[RPBE//r2SCAN+rVV10] SiO2 (amorphous, OH surface density 4.1/nm²), etch step (*O)2SiF2 + NH3(g) → (*O)SiF2(NH2) + *OH (NH3 breaking the Si-O back bond; once the site has reacted with 1 HF), 1.45 nm² slab cell, reaction at the Si with starting bonds of 1.57 and 1.58 Å to F and 1.59 and 1.61 Å to O, of which the 1.59 Å one is cleaved (remark: r2SCAN+rVV10 missed its lab check on barriers; a higher saddle may lie on the way; one patch of a glass that a learned potential made; one site of one small amorphous model; other bonds change too; the saddle covers only part of the step; the surface is metastable, as it has a lower form): E(TS) − E(adsorbed reactants) = 1.41 eV, barrier height relative to the separated reactants = 1.07 eV, energy barrier for the reverse reaction = 0.75 eV
[transition-state theory on optB88-vdW//r2SCAN+rVV10] clean (110) facet of W, reaction Hf(NMe2)4 → C8H23HfN4* + H* (by C-H scission; Hf(NMe2)4 = tetrakis(dimethylamido)hafnium) at a full inhibitor layer of diethyl sulfide (bound by Et2S → C2H5S* + C2H5*; 2.7 per nm²), less one molecule per cell,, surface cell area 1.48 nm², p = 10 Pa (remark: not checked against measurements; an unconfirmed saddle; assumes that the H is carried off; the inhibitors move aside, over an unknown barrier; with estimated vibrations): log10(r_net / s⁻¹) per site at 150 °C, competing reactions neglected = 0.3, log10(r_net / s⁻¹) per site at 250 °C, competing reactions neglected = -1.0, log10(r_net / s⁻¹) per site at 350 °C, competing reactions neglected = -1.9
[HSE06] beta-N4Si3 (P6_3/m), P_Si center, charge -2, spin 1/2, about C1 symmetry, nucleus: Si with 4 N at 1.72 to 1.75 Å, 2.59 Å from the atom with the most spin (remark: this charge is never the stable one): net unpaired spin inside the atomic Voronoi polyhedron = 0.042 electrons, atomic s spin population ρ_s (PAW sphere) = 0.001 electrons, l = 1 component of the spin population in the atom's PAW sphere = 0.004 electrons, atomic d spin population ρ_d (PAW sphere) = 0.011 electrons
[r2SCAN+rVV10] initially clean NiAl(110) after adsorption of 13.0 I atoms per nm², removal of one surface atom as NiI2(g), in-plane supercell area: 0.92 nm2 (remark: not checked against measurements; a rebuilt layer, which a real surface needn't reach; an upper bound): lowest removal energy found among the sites, with any ligands supplied by the surface = 1.56 eV
[LDA] rhombohedrally stacked H-MoTe2 bilayer (AbA/BcB from bottom to top), with -2% biaxial strain applied, stacking notation starts at the bottom, capitals mark anions (remark: not checked against measurements): perpendicular distance between facing atomic planes of neighbouring layers = 3.391 Å, potential step (top vacuum minus bottom vacuum) = -55.2 mV, ω_shear (rigid layers) = 17.2 cm⁻¹, rigid-layer breathing mode frequency = 24.4 cm⁻¹, energy separation of the two uppermost valence bands at the K point = 67 meV, site-averaged interlayer electrostatic potential difference φ_upper − φ_lower = -49.9 mV
[r2SCAN] Al3Sc (Pm-3m), slip by 1/6[11-2] on (111), interplanar spacing at the slip plane 2.29 Å, 3% compressive strain normal to the slip plane, work against the constant normal stress included (remark: not checked against measurements): γ_us (normal relaxation only) = 751 mJ/m², fractional slip displacement at the energy maximum, relaxed only along the plane normal = 0.77, theoretical shear strength from the maximum slope of the γ-surface slip path, with relaxation only perpendicular to the slip plane = 9.29 GPa, generalised stacking fault energy at complete slip, with relaxation restricted to the normal direction = 705 mJ/m²
[rev-vdW-DF2] surface scission of the Al–CH3CH(CH2)CH3 bond, Al(CH3CH(CH2)CH3)* → Al* + CH3CH(CH2)CH3*, on IrAl(110) with mixed Al/Ir termination (remark: a much lower path may exist): transition-state Al–C bond length for the bond being broken = 3.03 Å, imaginary frequency of the transition state (magnitude, rigid slab) = 43 cm⁻¹, Q_ads^TS (Bader, net) = 0.59 e, zero-point energy contribution to the forward activation barrier = -0.07 eV
[PBEsol ΔSCF on HSE06 geometries] amorphous ZrO2 on amorphous Al2O3, Zr atom (bonded to 7 O at 2.05 to 2.39 Å; 4.7 Å into the amorphous ZrO2 from the interface) in a stack (remark: atoms' shifts narrowly missed their lab check; one small model of the interface): Zr 3d binding energy shift relative to the average inside the amorphous ZrO2 = 0.17 eV, Zr 3d binding-energy shift in the initial-state approximation, referenced to the mean line inside the amorphous ZrO2 layer = 0.17 eV, final-state contribution to the Zr 3d core-level shift relative to the mean line inside the amorphous ZrO2 = 0.00 eV
[BEEF-vdW on rev-vdW-DF2 geometries] clean Co(0001) single-crystal surface, ordered monolayer of the phosphonic acid C4H11O3P (R-PO(OH)2 → RPO3* + H2, R = butyl), grafting density 4.76 molecules/nm², 1 per simulation cell (remark: not checked against measurements; uncertain by about 0.2 μB): adsorption-induced change in the spin magnetic moment of the ferromagnetic slab = 0.6 μB per molecule
[r2SCAN+rVV10] hydrogenated amorphous silicon (a-Si:H) containing 10% hydrogen (H12Si108 supercell), reaction Si-Si + HF → Si-F + H-Si of one molecule with one Si-Si bond, one typical bond, r = 2.37 Å, CN = 4 for the attacked Si and 4 for the leaving Si, all neighbors Si, leaving-atom angles to the bond 90°/96°/116° (remark: barely checked against measurements; a learned potential made the glass; some cells of the glass have a lower form; probably about 0.2 eV too low, to judge by coupled cluster on molecules; the highest of 2 saddles): reaction barrier measured from the free molecule and the empty glass = 1.28 eV
[ωB97M-V/SMD//B3LYP-D4] aqueous Al(OH)F(H2O)-OAl(OH)2(H2O) + HF2⁻ reaction (Al–O cleavage, Al2O3 cluster model), 3 added explicit waters, c(etchant) = 1 mol/L, via initial addition of the new group to the metal (remark: this method missed its lab check; includes the metal's uptake of water; the metal may hold too few waters; forms with a further bridge, which can be much lower, were left out): free energy of the product complex with respect to the isolated reactants at 25 °C = -56.5 kJ mol⁻¹
[r2SCAN+rVV10] shorted KNbO3 FeCAP (P4mm phase, (001) orientation) with LaO-terminated LaNiO3(001) on both sides, single-domain NbO2-terminated slab, 17 cation layers thick, cubic perovskite LaNiO3 constrained to the slab's in-plane lattice, abrupt contacts (remark: not checked against measurements): minimum principal strain of the electrode matched to the film (tensile positive) = 4.6 %, electrode ε_1 (higher principal value, matched to film, tensile +) = 4.6 %
[r2SCAN] polar orthorhombic (Pca21) Hf0.5Zr0.5O2 with Y on 6.25% of the cation sites and compensating vacancies on 1.56% of the O sites, (001) film at +2% biaxial strain, one quasi-random Hf15Zr15Y2O63 cell, uniform polarization reversal with the polar and spacer layers swapping roles (remark: the same calculation in r2SCAN+rVV10 missed its lab check; probably an upper bound; real films switch at far lower fields): homogeneous-switching coercive field from the path's steepest slope, forward = 24.9 MV/cm, intrinsic coercive field for backward switching, from the steepest slope of the energy path = 22.2 MV/cm
[ωB97X-D3(BJ)] gaseous HfCpCl3, name: trichloro(cyclopentadienyl)hafnium: largest Cl–Hf–cyclopentadienyl angle = 114 °
[HSE06] GaInO4Zn (P2/m), Ga_Zn-N_O complex, Ga and Zn ordered in rows, charge +1, spin 1/2, on the O site with 2 Ga and 2 Zn at a mean 2.03 Å, about Cs symmetry, nucleus: O with 2 Ga at 1.91 Å and 1 Zn at 2.02 Å, 2.88 Å from the atom with the most spin: smallest-magnitude principal value of the ¹⁷O hyperfine tensor = -6.16 MHz, ¹⁷O HFC principal value A_ii (second largest in magnitude) = -6.30 MHz, ¹⁷O HFC principal value A_ii (greatest in magnitude) = -17.4 MHz, core-polarization contribution to the ¹⁷O isotropic hyperfine coupling constant = 2.71 MHz
[r2SCAN+rVV10] a-SiC:H with 42 at.% H (modeled as Si40C44H60), one N2 molecule, saddle-point configuration at the bottleneck of a single glass model, ring made of 9 Si and 9 C, centered 1.45 Å from the nearest atom of the undeformed glass, closest gas–glass pair N–H at 1.95 Å (remark: the glass is a bond-switching model): rigid-host harmonic ω_max of the guest = 2380 cm⁻¹, rigid-host harmonic frequency ω of guest mode 2 (in descending order of frequency) = 340 cm⁻¹, rigid-host harmonic frequency ω of guest mode 3 (in descending order of frequency) = 330 cm⁻¹, harmonic vibrational frequency of the guest's 4th highest mode with the glass atoms frozen = 230 cm⁻¹, harmonic vibrational frequency of the guest's 5th highest mode with the glass atoms frozen = 210 cm⁻¹
[RPBE//rev-vdW-DF2] Si adatom on Rh(111) already carrying 7.0 SiCl species/nm², periodic surface cell of 1.01 square nanometres (remark: the same calculation in rev-vdW-DF2 missed its lab check on clean surfaces): reaction energy of formation from gaseous SiH4 and gaseous H2 = -0.64 eV, change in adsorbate binding energy from the clean surface (positive = weakened, negative = strengthened) = 0.41 eV
[transition-state theory on rev-vdW-DF2 with r2SCAN+rVV10's prefactor] isolated Al adatom on Cl-terminated Si(100)-(2×1) (one Cl per dimer atom) (remark: the same calculation in r2SCAN+rVV10 missed its lab check on barriers; a lower site between the capping atoms may have been missed): per-path rate constant for hopping in the lowest-barrier direction at 25 °C = 2.7e+06 s⁻¹, per-path rate constant for hopping in the lowest-barrier direction at 100 °C = 3.6e+07 s⁻¹, per-path rate constant for hopping in the lowest-barrier direction at 250 °C = 7.1e+08 s⁻¹, per-path rate constant for hopping in the lowest-barrier direction at 400 °C = 3.7e+09 s⁻¹
[r2SCAN+rVV10] SiH2Cl2 on fluorinated rutile SnO2(110) (4.7 terminal F and 4.7 bridging F per nm²), adsorbed without dissociation, 0.78/nm² (remark: at best metastable, as a reacted form is lower in r2SCAN+rVV10): shortest nonbonded Si···F distance between adsorbate Si and surface F = 2.91 Å, largest change in Si-Cl bond length on adsorption = 0.015 Å, largest change in Si-H bond length on adsorption = -0.005 Å
[HSE06 ΔSCF on r2SCAN+rVV10 geometries] hydroxylated (111) surface of MgO with a bridging OH coverage of 13.1 nm⁻², surface O atom (bonded to 3 Mg, and to Mg of the adsorbate; level with the adsorbate-free surface's top heavy atom) beside the adsorbed product of the step O-H* + MgCp2 → O-Mg(C5H5)* + CpH, at a coverage of 1.09/nm² (remark: its lab check passed, but had no case like this; the product may have lower forms): binding energy E_b of the oxygen 1s level with respect to the vacuum level of the surface without adsorbates (calibrated to one measured line) = 531.12 eV, XPS chemical shift of O 1s from the substrate component = -0.97 eV
[rev-vdW-DF2] the reaction AlH2(Me-amd)* → AlH(Me-amd)* + H* on Ru(0001), Me-amd: N,N'-dimethylacetamidinate (remark: this method puts whole depositions too far uphill): ΔE of reaction with adsorbates at infinite separation = -0.11 eV
[PBEsol] antipolar orthorhombic (Pbca) HfO2 with Ba on 3.12% of the cation sites and compensating vacancies on 1.56% of the O sites, clamped to the polar phase's (001) plane at 0% biaxial strain, in its own lowest orientation, one quasi-random Hf31BaO63 cell (remark: not checked against measurements): smallest of the three pseudocubic lattice parameters = 5.020 Å, intermediate pseudo-cubic cell parameter = 5.068 Å, length of the longest pseudocubic cell edge = 5.249 Å
[ωB97M-V//ωB97X-D3(BJ)] gaseous ZrBr4, name: zirconium tetrabromide: Zr-centred 4d character of the orbital holding the additional electron in the structurally relaxed anion = 71 %, Br-centred 4p character of the orbital holding the additional electron in the structurally relaxed anion = 18 %, added-electron orbital character not attributable to occupied free-atom shells (geometry-optimized anion) = 8 %, root-mean-square radius of the excess electron's orbital at the optimized anion geometry = 1.7 Å
[transition-state theory on rev-vdW-DF2//r2SCAN+rVV10] bare (100) face of TiN, diethyl sulfide adsorbed, surface cell area 1.16 nm², p = 10 Pa (remark: not checked against measurements): log10 θ_eq of the intact molecule at 250 °C, neglecting reactions = -4.3
[binary-encounter-Bethe (BEB) theory on Hartree-Fock orbitals with an ωB97M-V threshold] gaseous AlMe2(OEt), name: ethoxodimethylaluminium (remark: not checked against measurements): total electron impact ionisation cross-section at 10 eV = 0.0404 Å², total electron impact ionisation cross-section at 12 eV = 0.376 Å², total electron impact ionisation cross-section at 15 eV = 1.58 Å², total electron impact ionisation cross-section at 20 eV = 5.14 Å², total electron impact ionisation cross-section at 30 eV = 10.3 Å², total electron impact ionisation cross-section at 50 eV = 14.6 Å²
[r2SCAN + Boltzmann transport with a constant relaxation time] AlPPt5 (P4/mmm), DFT-r2SCAN optimised crystal structure (remark: this method missed its lab check on Hall coefficients for a constant mean free path; a component's sign depends on the scattering that is assumed): weak-field ordinary Hall coefficient at 295 K with the magnetic field along the a axis = 12.1 ×10⁻¹⁰ m³/C, low-field ordinary Hall coefficient R_H at 295 K for B ∥ c = 5.77 ×10⁻¹⁰ m³/C, low-field ordinary Hall constant at 295 K, averaged over field directions (positive if hole-like) = 10.0 ×10⁻¹⁰ m³/C
[r2SCAN+rVV10//rev-vdW-DF2] CuAl (C2/m), (111) surface, outer planes as cut: AlCu/Cu/Al2/Cu2 at depths of 0.0/0.3/1.1/1.4 Å, axes: 12.1 × 4.1 × 6.9 Å (remark: not checked against measurements): work function = 4.57 eV
[RPBE] L12 AlZr3: cell parameter a = 4.414 Å [experiment: a = 4.37 Å (L1_2)]
[ωB97X-D3(BJ)] gaseous SiH2(NCMe)⁺, doublet, cation of: (acetonitrile)dihydridosilicon: Hirshfeld charge on Si = 0.51 e, Hirshfeld charge on each terminal H atom bonded to the central Si = -0.01 e, Hirshfeld charge on the acetonitrile ligand = 0.51 e, Hirshfeld spin population ρ_spin(Si) = 0.79, Hirshfeld spin population per terminal H on the central Si = 0.05, Hirshfeld spin population on the acetonitrile ligand = 0.10
[harmonic transition-state theory on RPBE//rev-vdW-DF2] the reaction SiC* → C* + Si* on Co/Si-terminated CoSi(100) (remark: the surface itself rearranges): lg(k_rev/s⁻¹) at 300 °C, site-normalised, unit coverages = 10.9
[RPBE ΔSCF on r2SCAN+rVV10 geometries] uncovered (111) face of iridium, C atom (in C2H6B; bonded to 3 H and B) of reacted BMe3 (split into C2H6B (on Ir) and CH3 (on Ir)), at a coverage of 0.98/nm² (remark: its lab check passed, but had no case like this; other products may be lower): Fermi-referenced C 1s XPS binding energy calibrated to a single measured peak = 283.00 eV
[r2SCAN+rVV10] non-crystalline Al2O3 with an areal fluorine density of 7.2 atoms nm⁻², MoO2Cl2 adsorbed on a full inhibitor layer of aniline (bound by aniline → aniline*; 0.9 per nm²), 1.11 nm² periodic slab model (remark: one patch of a glass that a learned potential made; the slab has a lower form): d_min(Mo_molecule–F_surface) = 2.32 Å, d_min(O_molecule–Al_surface) = 1.96 Å, precursor Mo height relative to the top of the undisturbed layer (highest heavy atom) = -0.6 Å, Bader net charge of the adsorbate = -0.03 e